| Compound | System | Functional | Remark | Result |
|---|---|---|---|---|
| short-circuited metal-ferroelectric-metal capacitor of P4mm BaTiO₃(001) with RuO₂-terminated SrRuO₃(001) as the metal | 17 cation planes thick, ending in BaO, cubic perovskite SrRuO3 strained to fit the film, abrupt single-domain model, with Ca in place of all the outermost cations at its top interface, polarized toward the top interface, planes counted from the interface that the polarization points away from | r²SCAN+rVV10 | not checked against measurements | density of states at the Fermi level in cation plane 1 0.025 per eV per cation; density of states at the Fermi level in cation plane 2 0.024 per eV per cation; density of states at the Fermi level in cation plane 3 0.00094 per eV per cation; density of states at the Fermi level in cation plane 4 0.00097 per eV per cation; density of states at the Fermi level in cation plane 5 1.8e-05 per eV per cation; density of states at the Fermi level in cation plane 6 4.8e-05 per eV per cation |
| tetragonal PbTiO₃(001) thin film (space group P4mm) with aluminum (001) top and bottom electrodes shorted together | 17 cation planes thick, ending in PbO, fcc Al strained to fit the film, abrupt single-domain model, planes counted from the interface that the polarization points away from | r²SCAN+rVV10 | not checked against measurements | density of states at the Fermi level in cation plane 1 0.039 per eV per cation; density of states at the Fermi level in cation plane 2 0.014 per eV per cation; density of states at the Fermi level in cation plane 3 0.0018 per eV per cation; density of states at the Fermi level in cation plane 4 0.00081 per eV per cation; density of states at the Fermi level in cation plane 5 5.4e-05 per eV per cation; density of states at the Fermi level in cation plane 6 3.9e-05 per eV per cation |
| Ru/o-Hf₀.₅Zr₀.₅O₂/Ru stack in short circuit ((111)-oriented Pca2_1 film, (0001)-oriented metal) | 6 cation planes thick, ordered alloy, hcp Ru strained to fit the film, abrupt single-domain model, polarization counted from cubic fluorite, with 1/4 O removed for each outermost cation at its top interface, polarized away from the top interface, planes counted from the interface that the polarization points away from | r²SCAN+rVV10 | not checked against measurements | density of states at the Fermi level in cation plane 1 0.12 per eV per cation; density of states at the Fermi level in cation plane 2 0.0066 per eV per cation; density of states at the Fermi level in cation plane 3 0.00031 per eV per cation; density of states at the Fermi level in cation plane 4 0.00037 per eV per cation; density of states at the Fermi level in cation plane 5 0.0066 per eV per cation; density of states at the Fermi level in cation plane 6 0.13 per eV per cation |
| short-circuited IrO₂(101)/GaN(0001)/IrO₂(101) capacitor with a wurtzite film and O-terminated electrodes | 8 cation planes thick, rutile IrO2 strained to fit the film, single domain, planes counted from the interface that the polarization points away from | r²SCAN+rVV10 | not checked against measurements; the electrode is strained by up to 5.6%; an interface reacted | density of states at the Fermi level in cation plane 1 0.031 per eV per cation; density of states at the Fermi level in cation plane 2 0.0023 per eV per cation; density of states at the Fermi level in cation plane 3 0.00026 per eV per cation; density of states at the Fermi level in cation plane 4 7.2e-05 per eV per cation; density of states at the Fermi level in cation plane 5 0.00020 per eV per cation; density of states at the Fermi level in cation plane 6 0.0012 per eV per cation |
| a shorted capacitor of wurtzite Ga0.67Sc0.33N (0001) between N-ended WN(0001) electrodes | 8 cation planes thick, ordered alloy with zigzag chains of the rarer cation, NiAs-type WN strained to fit the film, abrupt single-domain model, planes counted from the interface that the polarization points away from | r²SCAN+rVV10 | not checked against measurements; an electrode reconstructed | density of states at the Fermi level in cation plane 1 0.017 per eV per cation; density of states at the Fermi level in cation plane 2 0.010 per eV per cation; density of states at the Fermi level in cation plane 3 0.0027 per eV per cation; density of states at the Fermi level in cation plane 4 0.0011 per eV per cation; density of states at the Fermi level in cation plane 5 0.00081 per eV per cation; density of states at the Fermi level in cation plane 6 0.0012 per eV per cation |
| a shorted capacitor of wurtzite Al0.67Sc0.33N (0001) between Ti-ended TiN(111) electrodes | 8 cation planes thick, ordered alloy with zigzag chains of the rarer cation, at -2% biaxial strain, rock-salt TiN strained to fit the film, abrupt single-domain model, planes counted from the interface that the polarization points away from | r²SCAN+rVV10 | not checked against measurements; the electrode is strained by up to 7.5% | density of states at the Fermi level in cation plane 1 0.076 per eV per cation; density of states at the Fermi level in cation plane 2 0.0072 per eV per cation; density of states at the Fermi level in cation plane 3 0.00089 per eV per cation; density of states at the Fermi level in cation plane 4 9.6e-05 per eV per cation; density of states at the Fermi level in cation plane 5 0.00015 per eV per cation; density of states at the Fermi level in cation plane 6 0.00065 per eV per cation |
| wurtzite-phase Al₀.₆₇Sc₀.₃₃N(0001) layer between two platinum (111) contacts held at the same potential | 8 cation planes thick, ordered alloy with zigzag chains of the rarer cation, fcc Pt strained to fit the film, abrupt single-domain model, with 1/3 H added for each outermost cation at its top interface, polarized away from the top interface, planes counted from the interface that the polarization points away from | r²SCAN+rVV10 | not checked against measurements | density of states at the Fermi level in cation plane 1 0.017 per eV per cation; density of states at the Fermi level in cation plane 2 0.0025 per eV per cation; density of states at the Fermi level in cation plane 3 0.00027 per eV per cation; density of states at the Fermi level in cation plane 4 8e-05 per eV per cation; density of states at the Fermi level in cation plane 5 0.00030 per eV per cation; density of states at the Fermi level in cation plane 6 0.00072 per eV per cation |
| a shorted capacitor of monoclinic (P21/c) Hf0.5Zr0.5O2 (001) between W(110) electrodes | 8 cation planes thick, ordered alloy, clamped to the polar phase's lattice, twofold axis a along the polar phase's long axis, bcc W strained to fit the film, abrupt single-domain model, planes counted from an interface, mean of both sides | r²SCAN+rVV10 | not checked against measurements | density of states at the Fermi level in cation plane 1 0.099 per eV per cation; density of states at the Fermi level in cation plane 2 0.0039 per eV per cation; density of states at the Fermi level in cation plane 3 0.00026 per eV per cation; density of states at the Fermi level in cation plane 4 1.4e-05 per eV per cation |